{"compound": "C15H10ClN3O5", "space_group": "P-1", "method": "r2SCAN+rVV10", "shortest C–Cl distance [Å]": 1.73}
{"compound": "TlPuSn2Br8", "space_group": "#10", "method": "r2SCAN+rVV10 shifted to the HSE06 gap", "long-wavelength limit of the optical refractive index n∞": 2.04, "optical permittivity ε_opt": 4.15, "n at 589 nm": 2.11, "optical anisotropy Δn in the long-wavelength limit": 0.043, "birefringence at 589 nm": 0.053, "threshold energy for direct absorption of 1 per micrometer [eV]": 3.36}
{"compound": "Ca4BiSbS", "space_group": "#107", "method": "HSE", "calculated VBM–CBM gap [eV]": 1.38}
{"compound": "ScMgZrTi", "space_group": "#99", "method": "r²SCAN", "total magnetic moment per atom [μB per atom]": 0.00}
{"compound": "Y6MnSb2", "space_group": "#189", "method": "r2SCAN+rVV10", "principal EFG component Vzz at the Mn site [×10²¹ V/m²]": 0.45, "Mn quadrupolar asymmetry parameter ηQ": 0.00, "Mn NQCC (absolute value) [MHz]": 3.60, "Mn NQR frequency ν_NQR (highest line) [MHz]": 1.08, "principal EFG component Vzz at the Sb site [×10²¹ V/m²]": 0.97, "Sb quadrupolar asymmetry parameter ηQ": 0.00}
{"compound": "Mg3Pd2PtGa3", "space_group": "#189", "method": "r²SCAN", "average Bader charge of Mg [e]": 1.60, "average Bader charge of Pd [e]": -1.71, "average Bader charge of Pt [e]": -1.89, "average Bader charge of Ga [e]": 0.17}
{"compound": "Sc2CoZn16", "space_group": "#160", "method": "r²SCAN", "atomic volume [Å^3/atom]": 14.8}
{"compound": "LiInUBr6", "space_group": "#163", "method": "r2SCAN+U", "electron density-of-states effective mass [m0]": 12, "NC (300 K) [cm^-3]": 1.1e+21, "energy difference from the first conduction band to the next with the same spin [eV]": 0.00, "energy distance to the bottom of the conduction band of opposite spin [eV]": 1.04, "effective mass of holes [m0]": 0.82, "mdh* [m0]": 0.49}
{"compound": "MgHf", "space_group": "#59", "method": "r²SCAN", "atomic volume [Å^3/atom]": 22.3}
{"compound": "OsBe4Si", "space_group": "#216", "method": "r²SCAN", "number of electrons per f.u. not assigned to any atom": 1.48}
{"compound": "Ni3Pt4Zn2", "space_group": "C2/m", "method": "r²SCAN", "DOS at EF with SOC [per eV per atom]": 0.60, "atomisation energy per atom including spin-orbit effects [eV/atom]": 4.42}
{"compound": "Zr3Ni2IrAl3", "space_group": "P-62m", "method": "r²SCAN", "remark": "metallic, and in good metals electrons carry most of the heat", "B/G": 2.78, "longitudinal sound velocity [km/s]": 5.54, "transverse acoustic velocity [km/s]": 2.73, "vm [km/s]": 3.07, "θD [K]": 359, "theoretical minimum κL [W/mK]": 0.95}
{"compound": "YCo3Sn2", "space_group": "#191", "method": "r²SCAN", "Y 4d projected DOS at the Fermi level (states/eV per Y atom)": 0.60, "Co 3d projected DOS at the Fermi level (states/eV per Co atom)": 0.69, "Sn 5s projected DOS at the Fermi level (states/eV per Sn atom)": 0.024, "Sn 5p projected DOS at the Fermi level (states/eV per Sn atom)": 0.22}
{"compound": "LaAu2", "space_group": "#141", "method": "r²SCAN", "plasma frequency ωp [eV]": 3.73, "rms Fermi velocity ⟨v_F²⟩^(1/2) [×10⁵ m/s]": 5.37, "ρ·λ [×10⁻¹⁶ Ω m²]": 20.2, "plasma frequency along the direction where it is lowest [eV]": 3.30, "maximum plasma energy ħω_p [eV]": 3.93, "resistivity scaling figure of merit ρλ for the best axis [×10⁻¹⁶ Ω m²]": 19.0}
{"compound": "Na-ordered P2-NaCo2O4", "space_group": "Pmmn", "method": "r2SCAN+U", "calculated minimum direct band gap [eV]": 1.32}
{"compound": "C12H11NO3", "space_group": "#2", "method": "r2SCAN+rVV10", "B/G": 2.16, "longitudinal sound velocity [km/s]": 3.66, "transverse acoustic velocity [km/s]": 1.96, "vm [km/s]": 2.19, "θD [K]": 314, "theoretical minimum κL [W/mK]": 0.98}
{"compound": "Li2InSn", "space_group": "#59", "method": "r²SCAN", "Sn quadrupolar asymmetry parameter ηQ": 0.79}
{"compound": "Nb2OF8", "space_group": "#13", "method": "r2SCAN+rVV10", "E_form [eV/atom]": -3.29}
{"compound": "Pd2PtSb", "space_group": "#123", "method": "r²SCAN", "interband imaginary permittivity ε″ at 0.5 eV": 23, "interband imaginary permittivity ε″ at 0.75 eV": 16, "interband imaginary permittivity ε″ at 1 eV": 17, "interband imaginary permittivity ε″ at 1.25 eV": 12, "interband imaginary permittivity ε″ at 1.5 eV": 14, "interband imaginary permittivity ε″ at 2 eV": 39}
{"compound": "Sc2TiPt2In3", "space_group": "#38", "method": "r²SCAN", "unscreened Drude plasma energy [eV]": 3.77, "minimum principal-axis bare plasma energy ħω_p,min [eV]": 2.38, "position of the lowest plasmon resonance [eV]": 12.74, "plasmonic FOM (−Re ε/Im ε) at 633 nm": 0.12, "αs (opaque sample) [%]": 40, "daylight transmission at 10 nm thickness [%]": 20}
{"compound": "Rb2CaCdSb2", "space_group": "#72", "method": "r2SCAN+rVV10", "formation energy relative to the convex hull [meV/atom]": 0.0, "cohesive energy (E_coh) [eV/atom]": 2.56, "mass density [g/cm³]": 4.28, "formation energy with SOC [eV/atom]": -0.756}
{"compound": "Cs2RbKBr4", "space_group": "#10", "method": "r2SCAN+SOC", "spin-splitting energy ΔE (VB) [meV]": 0.00, "valence-band spin-splitting coefficient α [eV Å]": 0.00, "conduction band spin-splitting energy [meV]": 0.00, "CB spin-splitting coefficient α [eV Å]": 0.00}
{"compound": "KNaY2Cl8", "space_group": "#10", "method": "r2SCAN+rVV10 shifted to the HSE06 gap", "long-wavelength limit of the optical refractive index n∞": 1.67, "optical permittivity ε_opt": 2.80, "n at 589 nm": 1.70, "optical anisotropy Δn in the long-wavelength limit": 0.066, "birefringence at 589 nm": 0.073, "Abbe value": 40}
{"compound": "Zr2MoIn", "space_group": "#123", "method": "r²SCAN", "E_form [eV/atom]": -0.28}
{"compound": "BiCdI", "space_group": "#11", "method": "r2SCAN+rVV10", "average electron effective mass [m0]": 0.21}
{"compound": "YFe2P2", "space_group": "#139", "method": "r²SCAN", "shortest Fe–P distance [Å]": 2.21, "shortest Y–P distance [Å]": 2.99}
{"compound": "ThAl3", "space_group": "#194", "method": "r²SCAN", "Al NQCC (absolute value) [MHz]": 1.59, "Al NQR frequency ν_NQR (highest line) [MHz]": 0.464}
{"compound": "Ac2RuO6H", "space_group": "#14", "method": "r²SCAN", "average Bader charge of Ac [e]": 2.32, "average Bader charge of Ru [e]": 2.07, "average Bader charge of O [e]": -1.22, "average Bader charge of H [e]": 0.61}
{"compound": "Mg5InAl", "space_group": "#123", "method": "r²SCAN", "E_form [eV/atom]": 0.03}
{"compound": "Hg2Se2Br", "space_group": "#2", "method": "r2SCAN+rVV10", "average atomic basin volume of mercury from Bader analysis [Å3]": 25.2, "average atomic basin volume of selenium from Bader analysis [Å3]": 27.6, "average atomic basin volume of bromine from Bader analysis [Å3]": 34.0}
{"compound": "YPd4In3", "space_group": "P4/mmm", "method": "r²SCAN", "mean imaginary part of the interband dielectric function from 800 to 2500 nm": 17}
{"compound": "C13H10BrNO2", "space_group": "#2", "method": "r2SCAN+rVV10", "shortest C–Br distance [Å]": 1.90}